1. amorphous Ga-Zn oxide (Ga:Zn = 2:1), Ga atom (neighbours O at 1.82, 1.84 and 1.88 Å; nearest metal Ga at 2.74 Å; 1.58 Å from the defect) with the most spin in its sphere at an O vacancy (charge +1; the missing O was bonded to 3 Ga; nearest metals Ga at 1.6 Å, Ga at 1.9 Å, Ga at 2.1 Å, Zn at 3.2 Å and Ga at 3.2 Å): r2SCAN (remark: a learned potential made the glass; this form is never the stable one in HSE06) local s spin magnetization inside the PAW sphere 0.069 electrons, p contribution to the atom's net spin in its projector augmented-wave (PAW) sphere 0.079 electrons, l = 2 spin population in the atom's PAW augmentation sphere 0.012 electrons
2. gas-phase reaction HfH2 → HfH + H: ωB97M(2)//PBE0-D3(BJ) (remark: not checked against measurements; spin-orbit coupling is treated only roughly) bond dissociation enthalpy (BDE) at 298 K 293.5 kJ mol⁻¹
3. diamond cubic Si, Y_Si, charge +1, atom: Si with 4 Si at 2.35 to 2.38 Å, 3.7 Å from the defect: HSE06 ΔSCF on r2SCAN geometries (remark: such values missed their lab check; one k-point can split like atoms by about 0.3 eV; the frozen core may make Si's shifts 10 to 20% too large) E_B(Si 2p) − E_B(Si 2p, perfect crystal) 0.58 eV
4. gas-phase ion-pair formation e⁻ + Ti(NMe2)(OH)3 → Ti(NMe2)(OH)2⁺ + OH⁻ + e⁻: B2GP-PLYP-D3(BJ)//ωB97X-D3(BJ) (remark: not checked against measurements) thermodynamic threshold energy at 0 K 9.27 eV
5. gas-phase ion-pair formation e⁻ + ZnMeI → ZnMe⁺ + I⁻ + e⁻: ωB97M-V//ωB97X-D3(BJ) (remark: not checked against measurements) thermodynamic threshold energy at 0 K 7.75 eV
6. reaction COBr⁺(g) → CO⁺(g) + Br(g): ωB97M-V//ωB97X-D3(BJ) (remark: not checked against measurements) E_diss at 0 K 5.73 eV
7. reaction Mo((CH3)3CN)2(N(CH3)2)2* → Mo((CH3)3CN)(N(CH3)2)2* + (CH3)3CN* on Mo(111): rev-vdW-DF2 Mo-N separation at the saddle point for the dissociating bond 2.60 angstrom, transition-state imaginary-mode wavenumber with immobile slab atoms, sign dropped 52 cm⁻¹, q_Bader(ads) at the TS -2.10 e, ΔZPE‡ (forward) 0.03 eV
8. bare TiN(100), reaction Ru(EtCp)2 → C14H17Ru* + H* (by C-H scission, on the surface's metal atoms; Ru(EtCp)2 = bis(ethylcyclopentadienyl)ruthenium) at a full inhibitor layer of butanethiol (bound by BuSH → C4H9S* + ½ H2; 5.6 per nm²), 1.78 nm² cell: rev-vdW-DF2//r2SCAN+rVV10 (remark: not checked against measurements; from a constrained structure, not a true saddle; the inhibitors move aside, over an unknown barrier; the reference layer relaxed to a lower form) TS energy relative to separated reactants 3.94 eV, increase in TS energy caused by the inhibitor, relative to the uninhibited surface, each at its best site 3.45 eV
9. WI2 (Cmce): rev-vdW-DF2 shortest I-W interatomic distance 2.814 angstrom, shortest W-W interatomic distance 2.665 angstrom
10. C (Fd-3m), cleavage on the (110) plane: r2SCAN (remark: this method missed its lab check; leaves out plastic flow and lattice trapping) minimum Griffith mode-I fracture toughness over crack-front directions 3.36 MPa m^0.5, Griffith fracture toughness K_Ic (max. over crack front orientations) 3.44 MPa m^0.5
11. α-quartz SiO2 (P3221), B on Si's site next to C on O's site, charge 0, C1 symmetry: RPBE at r2SCAN's lattice average B–O bond length over 2 bonds to the defect B 1.370 angstrom, d(C–O) at the defect 1.407 angstrom
12. bixbyite In2O3, Si_In, +1 charge state, on the 6-fold coordinated In site (In–O = 2.18 Å): r2SCAN (remark: such values missed their lab check, which had only other elements) initial-state In 3d BE shift vs. the perfect crystal (avg. of 6 atoms, 3.3 Å from defect center) 0.47 eV, initial-state In 3d BE shift vs. the perfect crystal (avg. of 3 atoms, 3.8 Å from defect center) 0.39 eV
13. amorphous In-Ga-Zn-O (In:Ga:Zn = 1:4:1), O atom (neighbours Ga at 1.86 Å (which has 4 O), In at 2.12 Å (3 O), In at 2.17 Å (6 O); 3.28 Å from the defect) at an O vacancy (charge +1; the missing O was bonded to 1 In and 2 Ga; nearest metals In at 1.6 Å, Ga at 2.6 Å, Ga at 3.1 Å, Zn at 3.3 Å and Ga at 3.4 Å): LAK on r2SCAN geometries (remark: not checked against measurements; a learned potential made the glass; this form is never the stable one in HSE06) contact hyperfine parameter for O-17 -58.6 MHz, principal ¹⁷O hyperfine coupling constant of smallest magnitude -49.4 MHz, principal ¹⁷O hyperfine coupling constant of intermediate magnitude -49.6 MHz, largest-magnitude principal component of the oxygen-17 hyperfine interaction -76.9 MHz
14. interstitial H at the Σ11 (113)[1-10] symmetric tilt grain boundary in fluorite CoSi2, one solute atom per 0.94 nm²: PBEsol (remark: not checked against measurements; the fracture surfaces are metastable) change in ideal work of separation per segregant atom, Rice-Wang thermodynamic model, segregant remaining at its as-fractured site (negative if embrittling) -0.74 eV
15. gaseous ZrF4(NCMe), name: (acetonitrile)tetrafluorozirconium: ωB97X-D3(BJ) centre-to-ligand Zr–F distance 1.919 angstrom, internuclear separation R(Zr–N) 2.442 angstrom, smallest angle subtended at zirconium by two bonded fluorine atoms 100 degrees, max. bond angle F-Zr-F 117 degrees, smallest ∠(F–Zr–N) 80 degrees, largest F–Zr–N bond angle 180 degrees
16. tetragonal (P42/nmc) Hf0.5Zr0.5O2 doped with 9.38 at.% Ti (cation basis), fully relaxed, single Zr15Hf14Ti3O64 SQS: r2SCAN (remark: not checked against measurements; the tetragonal cell is distorted, and is tetragonal only on average) one third of the trace of the optical dielectric tensor 4.96
17. amorphous HfO2 with 6.7 OH per nm², carrying the product of Ru(dmbd)(CO)3 → Ru(dmbd)(CO)2* + CO, H2 adsorbed, 1.19 nm² cell: optB88-vdW//r2SCAN+rVV10 (remark: not checked against measurements; one patch of a glass that a learned potential made; the precursor's own reaction is doubtful) molecular adsorption energy (negative if bound) -0.10 eV
18. gaseous SiF4(NH3)⁺, doublet, in loosely held pieces, cation of: amminetetrafluorosilicon: ωB97X-D3(BJ) Si Hirshfeld charge 0.73 e, Hirshfeld charge on each F atom -0.15 e, unpaired spin population on silicon from Hirshfeld analysis 0.00, Hirshfeld spin population ρ_spin of each F 0.00
19. Hf0.5Zr0.5O2 in the antipolar Pbca structure with a cation-site Ti doping level of 6.25%, on a (111) polar-phase template at -1% epitaxial strain, in its own energetically favored orientation, one Hf15Zr15Ti2O64 quasirandom configuration: HSE06 on r2SCAN+rVV10 geometries (remark: not checked against measurements) calculated electronic band gap (counting any defect levels) 4.71 eV
20. the gas-phase dissociative electron attachment e⁻ + SH(NEt2) → S(NEt2) + H⁻: CCSD(T)//ωB97X-D3(BJ) (remark: not checked against measurements) thermodynamic threshold energy at 0 K 2.20 eV
21. gas-phase negative ion formation via e⁻ + BClI → BI + Cl⁻: B2GP-PLYP-D3(BJ)//ωB97X-D3(BJ) (remark: not checked against measurements) thermodynamic threshold energy at 0 K 0.28 eV
22. the reaction CH2C(O)CHC(C)O* → CH2C(CH)O* + CCO* on Ru(10-11): rev-vdW-DF2 (remark: not checked against measurements) reaction energy at infinite separation of the adsorbed species 0.07 eV
23. α-Al2O3 (R-3c), interstitial O, net spin 1 μB at charge -1 and 0 μB at charge -2: r2SCAN + one-dimensional multiphonon theory with HSE06 coupling (remark: one charge is never the lowest (negative U); the carrier changes its orbital on the way; other routes probably dominate; depends on where the coupling is taken; such values missed their lab check badly, and real capture can be far faster) direct multiphonon electron capture cross-section at 300 K, charge state -1 1.1e-21 cm²
24. interstitial O in a stack of amorphous SiO2 between Pt(111) electrodes, 2.0 Å from the electrode's outer plane at interface 1, 9.9×10¹³ per cm²: HSE06 (remark: one site in one model; run without spin; not checked against measurements) E_form (E_F = electrode Fermi level, μ referenced to molecular O2) -1.41 eV
25. reaction AlCpI* → Al(Cp)* + I* on Al-terminated γ-TiAl(110): RPBE//rev-vdW-DF2 (remark: this method puts whole depositions too far uphill) reaction energy at infinite separation of the adsorbed species -0.08 eV
26. amorphous In-Zn oxide (In:Zn = 1:3), O atom (bonded to 2 In and 2 Zn at 1.92 to 2.18 Å) (the lower in coupling of 2 such), defect-free, quenched sample 1: HSE06 on r2SCAN geometries (remark: such values missed their lab check; a learned potential made the glass; the sign means little, as η is near 1) nuclear quadrupole coupling constant C_Q of ¹⁷O 1.08 MHz
27. gas-phase reaction MoBr4 → MoBr3 + Br: a collision-limit estimate on ωB97M(2)//PBE0-D3(BJ) with Lindemann falloff (remark: not checked against measurements) log10 of the upper-bound first-order rate constant (s⁻¹) at 300 °C under 100 Pa of N2 -9.8
28. the reaction CH3OH* + F* → CH3O* + HF* on Ir(111) precovered with 11.6 F per nm², 1.03 nm² cell: RPBE//rev-vdW-DF2 (remark: only an estimate, as no saddle converged) reaction barrier referenced to the separately adsorbed reactants 0.58 eV, transition-state destabilization relative to the clean surface, both energies referenced to the gas (positive = less stable) -0.27 eV
29. the gas-phase dissociation YCl3(SMe2) → YCl3 + Me2S: PBE0-D3(BJ)//ωB97X-D3(BJ) (remark: not checked against measurements) bond dissociation energy D_0 1.30 eV
30. a-SiC:H with 42 at.% H (modeled as Si40C44H60), one N2 molecule, bottleneck of one cell, d(center–nearest atom) = 1.39 Å in the unperturbed host, guest–host d_min = 2.11 Å for N···H: PBE0-D3(BJ) on r2SCAN+rVV10 geometries (remark: not checked against measurements; the glass is a bond-switching model) permeation barrier (highest point on the lowest-barrier path through the glass, relative to the free gas) 0.98 eV, energy barrier for diffusion along the easiest path through the glass (highest point minus lowest-energy site) 1.15 eV
31. WSi2 (I4/mmm), [100](011) slip, interplanar spacing at the slip plane 0.96 Å, 3% compressive strain normal to the slip plane, work against the constant normal stress included: RPBE on r2SCAN geometries (remark: not checked against measurements) unstable stacking-fault energy, relaxed only along the normal 2451 mJ/m²
32. P42/nmc tetragonal ZrO2, Y on 18.8% of cation sites, compensating O vacancies on 4.69% of O sites, fully relaxed, single Zr26Y6O61 SQS: r2SCAN+rVV10 (remark: nearer to cubic than to tetragonal) one third of the trace of the optical dielectric tensor 4.86